Calculated properties

PET-OMat-S (machine-learned potential) run on MgS2TeZn2 [P3m1] finished: Voigt–Reuss–Hill shear modulus = 22.21 GPa, VRH-averaged elastic modulus E = 58.36 GPa, single-crystal elastic constant C11 = 88.84 GPa, single-crystal elastic constant C12 = 36.77 GPa, single-crystal elastic constant C13 = 32.05 GPa, single-crystal elastic constant C33 = 91.33 GPa
HSE06 hybrid DFT run on Hf2WZr [P4/mmm] (remark: doubtful: it includes the strain energy of another functional's geometry) finished: E_form = 0.21 eV atom⁻¹
PET-OMat-S (machine-learned potential) run on Ag3ScSr2 [P4/mmm] finished: compression modulus = 40 GPa
SCAN run on CoMnSe4Zn2 [P-42m] finished: largest local spin magnetic moment μ_spin = 4.269 Bohr magnetons
DFT (PBEsol) run on BiIn6Sb2SeTe2 [C2/m] finished: compression modulus = 53 GPa
HSE06 hybrid DFT run on wurtzite ZnO [P63mc], +4.5% shear strain between [1-100] and [11-20] finished: minimum optical phonon frequency ω_min at the Γ point (imaginary modes negative) = 96.45 cm^-1
r2SCAN+D3(BJ) run on As2GeO8Sr [C2/m] finished: E_form = -1.91 eV atom⁻¹
DFT (PBEsol) run on AsCl6KMg [P312] finished: minimum optical phonon frequency ω_min at the Γ point (imaginary modes negative) = 54.85 cm^-1, orientationally averaged electronic relative permittivity εr,∞ = 3.201, static refractive index n(0) averaged over directions = 1.789, birefringence (ne − no) = -0.175
CHGNet 0.3.0 (machine-learned potential) run on SrRh2As2 [I4/mmm] (remark: without LO-TO splitting) finished: top zone-centre optical mode = 220 cm^-1
r2SCAN+rVV10 run on LiTlMoF6 [P312] finished: average volume per atom = 16.0 Å³/atom
r2SCAN meta-GGA run on Au2Hf [I4/mmm] (remark: doubtful) finished: electron-phonon resistivity at 300 K = 52.9 μΩ·cm
DFT (PBEsol) run on Cu4FeS4 [I-42m], +1% strain applied along the [001] axis (remark: without LO-TO splitting) finished: top zone-centre optical mode = 373 cm^-1
DD-r2SCANH run on Ag2Se2Sr [P-3m1] finished: calculated minimum direct band gap = 1.793 eV
r2SCAN meta-GGA run on TiMnRu2 [P4/mmm] finished: average volume per atom = 13.9 Å³/atom
SevenNet-l3i5 (machine-learned potential) run on AgBiO2 [P21/m] finished: structural energy difference relative to the C2/m form = -18.22 meV per atom
HSE06 hybrid DFT run on ordered Cd0.6Zn0.4Se0.4Te0.6 [Imm2] finished: minimum optical phonon frequency ω_min at the Γ point (imaginary modes negative) = 31.23 cm^-1
r2SCAN meta-GGA run on AsGeRu2Y [I4mm] (remark: without LO-TO splitting) finished: top zone-centre optical mode = 290 cm^-1
HSE06+D3(BJ) run on ZrSeHCl [R3m] finished: average volume per atom = 17.0 Å³/atom
DFT (PBEsol) run on As3B2In4Sb3 [P3m1] finished: single-crystal elastic constant C44 = 20.36 GPa, Poisson's ratio (Voigt–Reuss–Hill average) = 0.369, Vickers hardness predicted by an empirical model = 2.309 GPa, longitudinal sound speed in the polycrystalline material = 3.603 km s⁻¹, polycrystalline shear wave velocity = 1.641 km s⁻¹, elastic-constant Debye temperature TD = 185.6 K
DFT (PBEsol) run on Fe3Hf2Ru3Si3Zr [Imm2] (remark: doubtful: the gap is so narrow that the bands may be inverted) finished: conduction-band effective mass = 0.48 m_e
r2SCAN meta-GGA run on ordered Cd0.4Zn0.6S0.4Se0.6 [Imm2] finished: minimum optical phonon frequency ω_min at the Γ point (imaginary modes negative) = 34.52 cm^-1, orientationally averaged electronic relative permittivity εr,∞ = 6.130, static refractive index n(0) averaged over directions = 2.476
r2SCAN meta-GGA run on ZrGeO4 [Cmmm], -0.75% uniaxial strain along [100] finished: distance from oxygen to the furthest atom in its first coordination sphere = 2.117 angstrom, ⟨ε⊥⟩ = 0.170 %
HSE06+D3(BJ) run on Ga2SSe2 [Cm] finished: calculated band gap = 1.90 eV
TPSS run on TiW2 [Fd-3m] finished: DOS within ~0.2 eV of EF = 0.468 states/eV per atom